Computed values

HISS run on hexagonal GaN, Ga vacancy paired with substitutional Si on the Ga site, net spin 1 μB at charge +1 and 2 μB at charge 0 (remark: the spin is unsure; may be a broken-symmetry spin state; the carrier's state changes on the way, so the curve is extrapolated; such barriers missed their lab check, and real ones can be far lower) finished: ΔEb for e⁻ capture (Marcus), initial charge state +1 = 1.26 eV
r2SCAN run on a-GaZnO (Ga:Zn = 1:1), O atom (bonded to 3 Ga; 2.77 Å from the defect) at an O vacancy holding two H (charge +2; as one H on metal and a hydroxyl; the missing O was bonded to 2 Ga and 1 Zn; nearest metals Ga at 1.9 Å, Ga at 1.9 Å, Ga at 3.5 Å, Zn at 3.8 Å and Ga at 3.8 Å) (remark: such values missed their lab check; a learned potential made the glass; includes a lasting rearrangement of the glass) finished: NQCC C_Q for ¹⁷O = 4.28 MHz, electric field gradient asymmetry parameter = 0.52
BEEF-vdW on rescaled rev-vdW-DF2 geometries run on Ni-terminated δ-Ni₂Si(100) slab with C in a subsurface interstitial position, axes b < a < c, 1.9 C atoms/nm², most stable site 2.15 to 4.3 Å deep (remark: the same calculation in rev-vdW-DF2 missed its lab check on pure metals; the clean slab may be magnetic) finished: carbon absorption energy from CH₄ gas with release of 2 H₂ to the gas phase (positive = endothermic) = 3.85 eV
HSE06 run on monoclinic ZrO2 [P21/c], Be on Zr's site, net spin 0 μB at charge 0 and 1 μB at charge -1, in a metastable form at charge 0 (remark: it has rearranged away from the named sites; the same atoms are lower as another defect; one charge is never the lowest (negative U); the host also self-traps holes; such barriers missed their lab check, and real ones can be far lower) finished: hole capture barrier Eb (classical, CCD, initial charge state q = -1) = 0.34 eV
RPBE//rev-vdW-DF2 run on AlH(acac) adsorbed on Al-terminated Ni2Al3(10-11), acac: acetylacetonate (remark: the same calculation in rev-vdW-DF2 missed its lab check) finished: ΔEf [Al(s), CH₄(g), H₂O(g), H₂(g) reference] = 3.98 eV
transition-state theory on RPBE with r2SCAN+rVV10's prefactor run on isolated W adatom on Au(111) under 3% biaxial compressive strain (remark: not checked against measurements; the adatom is metastable, as it's lower once it enters or rearranges the surface) finished: per-path rate constant for hopping in the lowest-barrier direction at 25 °C = 1.1e+10 s⁻¹, per-path rate constant for hopping in the lowest-barrier direction at 100 °C = 3.1e+10 s⁻¹
HISS run on nitrogen substituting for oxygen near the interface of amorphous HfO₂ on amorphous InGaZn₄O₇, 4.0 Å into the amorphous InGaZn4O7 from interface 2, at a site bonded to 1 Ga + 2 Zn (remark: one site in one model; a metastable level in HSE06; the glass itself may hold the carrier; includes a wider rearrangement of the stack; not converged with the cell's size; an unsure charge correction; the same calculation in HSE06 missed its lab check) finished: defect level (+5/+4) above EV of a-InGaZn₄O₇ = 2.74 eV
r2SCAN+rVV10 run on clean (0001) surface of cobalt, surface Co atom (bonded to 9 Co, and to C and 2 Co of the adsorbate; 0.1 Å above the adsorbate-free surface's top heavy atom) beside the adsorbed product of the step CCTBA → CO* + C11H10Co2O5* (CCTBA dissociates at its Co-C bond), coverage 1.19 per nm² (remark: the product may have lower forms) finished: shortest Co–Co bond = 2.40 Å, longest Co-Co bond distance = 2.55 Å, Co–C bond length to the adsorbate = 2.05 Å, shortest bond length Co-Co (to the adsorbate) = 2.47 Å, longest bond length Co-Co (to the adsorbate) = 2.79 Å
LC-ωPBE-D3(BJ)/SMD//B3LYP-D4 run on aqueous Sc-O scission with H₂O₂ as the etching species (no O-O cleavage, ScCl₂(H₂O)-OSc(OH)₂(H₂O) cluster for Sc₂O₃), 3 further explicit waters, etchant at 1 mol/L, an alternative to the lowest path found, a path on which the metal first binds the new group (remark: this method missed its lab check; the metal has fewer neighbors than in many solids, so may react far more easily than its film; the metal may hold too few waters; ωB97M-V's barriers on metals are below measured ones; forms with a further bridge, which can be much lower, were left out) finished: maximum Gibbs energy rise from the reactants or any minimum to a later transition state at 25 °C = 51.4 kJ/mol
r2SCAN run on a-InGaO (In:Ga = 3:1), In atom (bonded to 5 O at 2.06 to 2.27 Å), defect-free, quenched sample 8 (remark: such values missed their lab check, which had only other elements; a learned potential made the glass) finished: C_Q (e²qQ/h) of ¹¹⁵In = 388 MHz, electric field gradient asymmetry parameter = 0.75
HISS run on near-interface V_O, amorphous HfO₂ on 1L WSe₂, 2.5 Å into the amorphous HfO2 from interface 1, at a site bonded to 3 Hf (remark: one site in one model; a metastable level in HSE06; the same calculation in HSE06 missed its lab check) finished: thermodynamic charge transition level ε(+1/0) relative to the valence band maximum of monolayer WSe₂ = 1.64 eV
DD-PBE0 on HSE06 geometries run on zinc-blende SiC, substitutional Pt on the Si site, 3C polytype, charge +1, spin 1/2, about C1 symmetry, nucleus: Pt with 4 C at 2.01 to 2.03 Å, part of the defect and with the most spin (remark: transition-metal guests' couplings missed their lab check; the orbital term is left out, and may be large) finished: anisotropic ¹⁹⁵Pt hyperfine coupling constant b (A∥ = a + 2b) = 315 MHz
HISS run on three-N-backbonded Si dangling bond plus SH near the interface between Si₃N₄ and the polar faces of GaN, 1.0 Å into the amorphous Si3N4 from interface 2, the N face, (000-1), of GaN against Si3N4 (remark: one site in one model; the site was built around H, so may be tight; a lower structure may be missing; the passivant doesn't stay bonded at the defect; the defect moves or rebonds away from this site; not checked against measurements) finished: SH binding energy (positive = bound), free-radical reference, Fermi level at the top of the GaN valence band = 7.25 eV
r2SCAN run on a-InGaO (In:Ga = 2:1), O atom (neighbours Ga at 1.88 Å (which has 4 O), In at 2.11 Å (3 O), In at 2.23 Å (6 O), In at 2.47 Å (6 O); 3.99 Å from the defect) at an O vacancy holding one H (charge 0; as H on metal; the missing O was bonded to 2 In and 2 Ga; nearest metals Ga at 1.9 Å, Ga at 2.1 Å, In at 2.2 Å, In at 2.6 Å and Ga at 3.4 Å) (remark: not checked against measurements; a learned potential made the glass; the structure isn't a minimum in HSE06; it may ionize in a larger cell; this form is never the stable one in HSE06) finished: A_iso(¹⁷O) = -47.3 MHz, smallest-magnitude principal component of the oxygen-17 hyperfine interaction = -38.7 MHz, ¹⁷O hyperfine tensor eigenvalue of second-largest magnitude = -38.9 MHz, principal value of A(¹⁷O) with the largest magnitude = -64.4 MHz
r2SCAN+rVV10//rev-vdW-DF2 run on the reaction Ta((CH3)3CN)(N(CH3)2)N* → Ta((CH3)3CN)N* + N(CH3)2* on N-terminated ε-TaN(10-11) (remark: this method puts whole depositions too far uphill) finished: ΔE_rxn (species adsorbed separately) = 0.20 eV
rev-vdW-DF2 run on CH3 adsorbed on Ir(111) precovered with 1.9 hfac per nm², 1.61 nm² cell, hfac: hexafluoroacetylacetonate (remark: this method missed its lab check on clean surfaces; the clean surface's cell may differ in width) finished: adsorption energy relative to that on the clean surface (positive = destabilized) = 0.15 eV
a mean-field microkinetic model on RPBE//rev-vdW-DF2 (worse than guessing on published processes) run on thermally activated (plasma-free) ALD of CoSi₂ on CoSi₂(111) with Si termination, half-cycles in the order Co₂(CO)₈, SiH₃N(CH₃)₂, doses: 10 Pa for 2 s then 100 Pa for 10 s, with 5 s purges (remark: this model missed its lab check; growth from the precursor alone may be false; the model has no sink for the precursor's carbon, so any that stays limits growth; saturation is unsure, as dense layers rebuild the surface; unlimited, CVD-like growth from an endless supply of gas, off the film's composition, with solid C favoured) finished: net growth per cycle of cobalt at a deposition temperature of 300 °C = 1.5 atoms/nm², net growth per cycle of cobalt at a deposition temperature of 400 °C = 15 atoms/nm²
ωB97M-V/SMD//B3LYP-D4 run on aqueous cleavage of the Si-Si bond of Si(NH₂)₃-SiH₃ (a cluster model of silicon-rich nitride) by HF₂⁻, 3 further explicit waters, etchant at 1 mol/L, associative path (remark: this method missed its lab check; probably overstates the barrier, as another protonated group would leave first; a lower path may exist) finished: maximum Gibbs energy rise from the reactants or any minimum to a later transition state at 25 °C = 62.1 kJ/mol, log10 of the pseudo-first-order Eyring rate constant per bond in s⁻¹ at 25 °C and 1 mol/L etchant = 1.9, log10 k_Eyring (second order, per bond, k in L mol⁻¹ s⁻¹, dilute limit, 25 °C) = 5.9
HSE06 on r2SCAN geometries run on amorphous In-Zn oxide (In:Zn = 1:5), In atom (bonded to 5 O at 2.06 to 2.26 Å), defect-free, quenched sample 4 (remark: such values missed their lab check, which had only other elements; a learned potential made the glass) finished: C_Q (e²qQ/h) of ¹¹⁵In = 126 MHz
PBEsol run on Gd-doped, O-deficient tetragonal ZrO₂ (P42/nmc) with Gd on 12.5% of cation sites and compensating vacancies on 3.12% of O sites, clamped to the polar phase's (111) plane at +2% biaxial strain, in its own lowest orientation, one quasi-random Zr28Gd4O62 cell (remark: the same calculation in r2SCAN+rVV10 missed its lab check; the polar phase is strongly distorted; a more distorted form of the stress-free polar phase is lower; the tetragonal cell is distorted, and is tetragonal only on average) finished: energy relative to the polar orthorhombic Pca2_1 film = -44.0 meV per formula unit
r2SCAN+rVV10 run on borophosphosilicate glass with three B and two P to 14 Si (modelled as Si28B6P4O75), reaction B-O + H2S → B-SH + H-O of one molecule with one B-O bond, at one 1.37 Å bond picked for a low transition state, with the attacked B bonded to 3 O, and the leaving O to 1 B and 1 Si at an angle of 127° to the bond (remark: not checked against measurements; the glass is a bond-switching model) finished: insertion energy of the intact molecule from the gas phase to a site beside the bond in the empty glass = -0.16 eV
HSE06+D3(BJ) run on an S vacancy with added NH near the interface of amorphous HfO2 on monolayer MoS2, 1.5 Å into the monolayer MoS2 from interface 1 (remark: one site in one model; the passivant doesn't stay bonded at the defect) finished: total spin magnetization in charge state +1 = 1 Bohr magnetons, Hirshfeld spin moment of the N atom carrying the most spin, charge state +1 = 0.25 Bohr magnetons
HSE06 run on Hf1 O4 Si1 [I4₁/amd], substitutional N on the O site paired with substitutional Al on the Si site, charge +3, spin 1/2, about C1 symmetry, nucleus: Al with 4 O at 1.70 to 1.81 Å, part of the defect, 2.91 Å from the atom with the most spin finished: aluminum-27 nuclear quadrupole coupling eQV_zz/h = -13.9 MHz, asymmetry parameter η = 0.68, net spin within the atom's Voronoi cell = 0.000 electrons
HSE06 on r2SCAN geometries run on a-GaZnO (Ga:Zn = 1:2), O atom (bonded to 2 Ga and 2 Zn; to 2 Ga and 1 Zn without the defect; 3.14 Å from the defect) at an O vacancy (charge 0; the missing O was bonded to 1 Ga and 3 Zn; nearest metals Zn at 1.5 Å, Ga at 1.7 Å, Zn at 2.2 Å, Zn at 2.2 Å and Zn at 3.3 Å) (remark: such values missed their lab check; a learned potential made the glass) finished: NQCC C_Q for ¹⁷O = 4.75 MHz
HSE06 run on defect complex of C_O and H near the interface of amorphous HfO₂ on amorphous In₃GaZn₂O₈, 6.4 Å into the amorphous In3GaZn2O8 from interface 2 (remark: one site in one model; one charge is only metastable; the glass itself may hold the carrier; the passivant doesn't stay bonded at the defect; includes a wider rearrangement of the stack; this method missed its lab check) finished: defect level (+7/+5) above EV of a-In₃GaZn₂O₈ = 2.49 eV
r2SCAN run on amorphous multicomponent oxide with In, Ga and Zn cations in a mole ratio of 1:4:1, O atom (bonded to 3 Ga; 2.89 Å from the defect) at an O vacancy (charge +2; the missing O was bonded to 3 Ga; nearest metals Ga at 2.4 Å, Ga at 2.8 Å, Ga at 2.9 Å, Ga at 3.2 Å and Ga at 3.3 Å) (remark: not checked against measurements; a learned potential made the glass; includes a lasting rearrangement of the glass; without the cell's charged background, about 0.2 eV higher per unit of positive charge; with the core hole its sign may differ) finished: initial-state chemical shift of the O 1s binding energy from its mean in the defect-free film = -0.12 eV, initial-state ΔBE(O 1s) vs. the same atom without the defect = 0.04 eV
HSE06 run on c-Si, Te at a substitutional site paired with Bi at a substitutional site, in its lowest form at each charge finished: relaxation volume ΔV_rel of the 0 charge state = 24.6 Å^3, rate of change of formation energy with (001) in-plane biaxial tensile strain at charge 0 = -189 meV/%, strain derivative of the defect formation energy for uniaxial stress along [110] (tensile strain positive), charge state 0, minimum over defect orientations = -103 meV/%, strain sensitivity of the defect formation energy under [110] uniaxial tensile stress, signed maximum over orientations (q = 0) = -74 meV/%
LDA run on wurtzite Al0.67Sc0.33N with Hf on 8.33% of the cation sites and C on 8.33% of the anion sites, stress-free, one quasi-random Al28Sc16Hf4C4N44 cell (remark: the same calculation in r2SCAN+rVV10 missed its lab check) finished: ion-clamped dielectric constant perpendicular to c = 6.01, ion-clamped dielectric constant parallel to c = 6.60
rev-vdW-DF2 run on clean (110) surface of tantalum, band of the bend of CH bonded to two C and two Ta (mixed with the C-C stretch of CH bonded to two C and Ta; the 5th highest in wavenumber of 9 such; 2 modes per cell) at the reacting site after the step RuCp2 → Ru(C5H5)* + C5H5*, 1.2 nm² cell (remark: such values missed their lab check in r2SCAN+rVV10; the product may have lower forms) finished: intensity-weighted band center in the harmonic approximation = 937 cm-1
HSE06 run on ordered PbZr₀.₅Ti₀.₅O₃ [R3m], interstitial Cr atom (remark: a lower state may be missing; this method missed its lab check on levels) finished: ZPL energy for hole capture by the +2 charge state = 1.96 eV, lattice relaxation energy for hole capture by the +2 charge state = 0.69 eV, mean phonon energy Eph for capture of a hole by the +2 charge state = 55 meV, classical activation energy for non-radiative capture of a hole by the defect with charge +2 = 0.58 eV, PL band maximum ħω_max for radiative capture of a VBM hole in charge state +2 = 1.27 eV, emission linewidth at room temperature for hole capture by the +2 charge state = 0.52 eV
B3LYP-D4/C-PCM run on splitting of the Ta–N bond of TaO(OH)₂-NHTaO(OH)₂ (a molecular model of the oxidised surface of tantalum nitride) on reaction with HCl in water, 3 further explicit waters, etchant at 1 mol/L, its parts already together, a path on which the metal first binds the new group (remark: this method missed its lab check; the metal has fewer neighbors than in many solids, so may react far more easily than its film; the metal may hold too few waters; ωB97M-V's barriers on metals are below measured ones; forms with a further bridge, which can be much lower, were left out) finished: ΔG at 25 °C from the lower to the upper of the two points defining the ωB97M-V barrier = 38.8 kJ/mol
RPBE on r2SCAN geometries run on HfB2 [P6/mmm], Mo on Hf's site (remark: not checked against measurements; may not be converged with the cell's size) finished: Mo impurity formation energy, referenced to bulk Mo and bulk Hf = 2.30 eV